DFT results

Q: What does DFT-r2SCAN give for a Zn atom (bonded to 4 O; 3.53 Å from the defect) at an O vacancy holding two H (charge +2; as one H on metal and a hydroxyl; the missing O was bonded to 1 Ga and 3 Zn; nearest metals Ga at 1.6 Å, Zn at 2.1 Å, Zn at 2.1 Å, Zn at 2.6 Å and In at 3.4 Å) in amorphous In-Ga-Zn oxide (In:Ga:Zn = 1:3:6) (remark: such values missed their lab check; a learned potential made the glass; the sign means little, as η is near 1)?
A: The quadrupole coupling C_Q of ⁶⁷Zn is 12.0 MHz and the field-gradient asymmetry η is 0.95.

Task: estimate the DFT-r2SCAN result for an In atom (neighbours O at 2.09, 2.09, 2.25 and 2.34 Å; H at 1.74 Å; nearest metal Zn at 3.03 Å; 1.74 Å from the defect) at two interstitial H from a split H2 (charge 0; as one H on metal and a hydroxyl; the metals nearest to either H are In at 1.7 Å, Zn at 2.4 Å, Zn at 2.4 Å, In at 2.8 Å and Zn at 3.4 Å) in amorphous InGaZnO4 of low density (4.75 g/cm³) (remark: not checked against measurements; a learned potential made the glass; the structure isn't a minimum in HSE06; with the core hole its sign may differ).
Answer: initial-state In 1s binding-energy shift (relative to its element's mean in the defect-free film) 0.02 eV and initial-state In 1s binding-energy shift (relative to the same atom without the defect) -0.04 eV

Task: estimate the r2SCAN+rVV10 result for the reaction Ta-O + HCl → Ta-Cl + H-O of one molecule with one Ta-O bond in a-Ta2O5 (attack on the Ta of an TaO5 unit at one 2.01 Å bond chosen for a low saddle point, leaving O shared by 3 Ta at 100° and 141° to that bond) (remark: this method missed its lab check on reaction energies; a learned potential made the glass; the search is unsure in glasses with a metal; the attacked bond doesn't fully break).
Answer: reaction energy (from the free gas and the empty glass, negative if favourable) 0.08 eV

Q: What does LC-ωPBE-D3(BJ)/SMD//B3LYP-D4 give for the acid-assisted hydrolytic rupture of the Si–Br bond in Si(SiH3)3–Br (a cluster mimicking halogen-etched silicon) by the H3O⁺ ion in aqueous media (2 additional explicit H₂O, etchant at 1 mol L⁻¹, associative reaction path) (remark: this method missed its lab check; in ωB97M-V/SMD it lies below a neighboring minimum, so is no barrier from that side; probably too high, as the hydronium must stay beside the bond)?
A: The Gibbs energy of the first transition state relative to the separated reactants (Si-O forms, 25 °C) is 49.8 kJ/mol.

Q: What does PBEsol on r2SCAN geometries give for a single interstitial Ru atom in a-As2Se3 (charge state 0, averaged over the lowest-energy site in each cell) (remark: not checked against measurements; a learned potential made the glass; charge or spin leaves the guest in some cells; the guest binds to a flaw of the glass in some cells; this method may prefer other sites)?
A: The solution energy (against bulk Ru) is -0.29 eV and the solution energy (against a free Ru atom) is -8.06 eV.

Q: What does DFT-HSE06 give for a pair made of a silicon-for-hafnium substitution and a tantalum-for-hafnium substitution (Si_Hf–Ta_Hf) in polar orthorhombic hafnium dioxide [#29] (most stable geometry for each charge state) (remark: not checked against measurements)?
A: The lowest principal value of the elastic dipole (positive if it expands the crystal) (charge -1, Fermi level at the valence band top) is -4.2 eV, the middle principal value of the elastic dipole (positive if it expands the crystal) (charge -1, Fermi level at the valence band top) is 6.6 eV and the highest principal value of the elastic dipole (positive if it expands the crystal) (charge -1, Fermi level at the valence band top) is 8.5 eV.

Q: What does r2SCAN+rVV10 give for GaMe3 adsorbed on InP(100)-(2×2), ending in P dimers with one H each (adsorbed as the whole molecule, 0.72 per square nanometre) (remark: at best metastable, as a reacted form is lower in r2SCAN+rVV10)?
A: The deformation energy of the surface is 0.08 eV, the deformation energy of the adsorbate is 0.20 eV, the interaction energy of the deformed adsorbate and surface is -1.24 eV and the nonlocal dispersion term of the adsorption energy is -0.33 eV.

Task: estimate the ωB97X-D3(BJ) result for the transition state of the gas-phase protolysis Ta((CH3)3CN)(N(CH3)2)3 + (CH3)3CNH2 → Ta((CH3)3CNH)((CH3)3CN)(N(CH3)2)2 + HN(CH3)2 (singlet PES).
Answer: magnitude of the imaginary frequency 1318 cm-1 and total Hirshfeld charge on the first reactant's atoms -0.01 e

Task: estimate the PBEsol ΔSCF on r2SCAN geometries result for an O atom (bonded to 1 Al at 1.84 Å, 2 Zr at 2.12 to 2.29 Å and 1 W at 2.31 Å; bonded to the added Al; 1.4 Å outside the electrode's outer plane that the polarization points towards) at Al on W's site (0.6 Å outside the electrode's outer plane that the polarization points towards) in a stack of slab of orthorhombic Hf0.5Zr0.5O2 between the (001) faces of two tungsten electrodes, with a further 6.0 O atoms per square nanometre (remark: atoms' shifts narrowly missed their lab check; one small model of the interface; the stack has a lower, rebuilt form).
Answer: core-level O 1s binding-energy shift (relative to the same atom without the defect) -0.44 eV, initial-state part of the O 1s shift (relative to the same atom without the defect) -0.59 eV and final-state (screening) part of the O 1s shift (relative to the same atom without the defect) 0.15 eV

Task: estimate the transition-state theory with Eckart tunneling on PBE0-D3(BJ)//ωB97X-D3(BJ) result for the gas-phase protolysis Mo(OH)2Cl3 + H2O → Mo(OH)3Cl2 + HCl (remark: the same calculation in ωB97M-V missed its lab check on rates).
Answer: log10 of the rate constant in cm³ molecule⁻¹ s⁻¹ (100 °C, high-pressure limit) -15.6, log10 of the rate constant in cm³ molecule⁻¹ s⁻¹ (200 °C, high-pressure limit) -15.3, log10 of the rate constant in cm³ molecule⁻¹ s⁻¹ (300 °C, high-pressure limit) -15.0 and log10 of the rate constant in cm³ molecule⁻¹ s⁻¹ (400 °C, high-pressure limit) -14.8

Task: estimate the DFT-r2SCAN result for an O atom (bonded to 2 Ga and 1 Zn; 3.07 Å from the defect) at an O vacancy holding one H (charge +1; as H on metal; the missing O was bonded to 3 Ga; nearest metals Ga at 1.6 Å, Ga at 2.2 Å, Ga at 2.7 Å, Zn at 3.2 Å and Ga at 3.5 Å) in amorphous Ga-Zn-O with Ga:Zn = 2:1 (remark: such values missed their lab check; a learned potential made the glass).
Answer: quadrupole coupling C_Q of ¹⁷O 5.11 MHz and field-gradient asymmetry η 0.68

Task: estimate the DFT-HSE06 result for a pair made of an aluminum-for-zirconium substitution and a hydrogen interstitial defect (Al_Zr–H_i) in ordered Hf0.5Zr0.5O2 [#7] (polar orthorhombic phase, Hf and Zr in alternate (001) planes, charge -1, spin 1/2, about C1 symmetry, nucleus: Al with 6 O at 1.88 to 2.04 Å, part of the defect, 3.91 Å from the atom with the most spin) (remark: this charge is never the stable one; the isotropic part lacks core polarization).
Answer: isotropic ²⁷Al hyperfine coupling a 1.11 MHz and axial ²⁷Al hyperfine coupling b (A∥ = a + 2b) 0.31 MHz